Computed values

According to DFT-r2SCAN, the (11-20) face of barium strontium rhodium germanide (BaSrRhGe) (#160) (film thickness 8.6 Å) has an avg. NN distance r_NN of 2.730 Å, a film thickness t from the outermost nuclear positions of 7.132 Å and a shortest interatomic distance of 2.383 Å.
At the DFT-PBEsol level, a (010) film of Mg2Zn3Al2 intermetallic (film thickness ~10 Å, plane indexed on the ordered lattice, Cd replacing the outermost Mg atoms) shows an avg. NN distance r_NN of 2.776 Å, a separation of the outermost nuclei along the surface normal of 8.841 Å and a substituent–host NN distance in the slab of 2.823 Å.
According to DFT-HSE06, the (100) surface of BaAl2Te4 (P4/nbm) (4.2 Å film) has an avg. NN distance r_NN of 2.765 Å, a film thickness t from the outermost nuclear positions of 2.749 Å and a shortest interatomic distance of 2.632 Å.
According to DFT-r2SCAN, the (11-20) face of Ti3Cu4Al2 intermetallic (#164) (film thickness 8.5 Å) has an avg. NN distance r_NN of 2.537 Å, a film thickness t from the outermost nuclear positions of 6.504 Å and a shortest interatomic distance of 2.494 Å.